DFT results

We ran LDA on monoclinic PtPdTe4(010) surface (space group No. 14) (6.8 Å film) and found that its EA is 4.8 eV.

When a two-dimensional crystal of hexagonal GeSb2Te4 (1 layer) is calculated with LDA, the EA is 3.6 eV.

We ran PBEsol on orthorhombic Ag12AlSiSb2 (space group No. 42) and found that its E_form is 0.0 eV per atom.

We ran PBEsol on a (001) film of MgMnGe (about 13 Å thick, with Ga for the outermost Mg) and found that its maximum site-projected spin moment is 2.189 μ_B.

When a La atom occupying a Th lattice site in α-ThSi2 (10% La) is calculated with r²SCAN, the lattice parameter a is 4.136 Å, the c is 14.48 Å, the ⟨d⟩ from the doped site to its 12 NNs is 3.188 Å and the change in cell volume per atom is 0.556 %.

When orthorhombic Pd2InSb(100) surface (space group No. 31) (7.9 Å film) is calculated with PBEsol, the work function φ is 4.5 eV.

We ran r²SCAN on hexagonal TaNb5N6 (space group No. 189) and found that its E_form is -1.3 eV per atom.

When tetragonal CuAlTe2(110) surface (space group No. 122) (4.2 Å film) is calculated with PBEsol, the average nearest-neighbour interatomic distance is 2.542 Å, the separation of the film's two opposite outermost atomic planes is 3.060 Å and the closest atom–atom distance is 2.489 Å.

We ran RPBE on a (110) film of NiAl (about 10 Å thick, with Fe for the outermost Al) and found that its work function φ is 4.2 eV.

We ran LDA on hcp Mg (space group P63/mmc) and found that its D(E) averaged from about 0.4 eV below to about 0.4 eV above E_F is 0.385 states/eV per atom.

When δ-TiN(001) surface (10.5 Å film) is calculated with WC (remark: doubtful: it includes the strain energy of another functional's geometry), the surface energy is 1.5 J m-2.

We ran RPBE on the (110) surface of β-Sn (space group I41/amd) (8.2 Å film) and found that its work function φ is 4.2 eV. As measured, Sn (β (white), I41/amd) has a work function of 4.42 eV (photoelectric).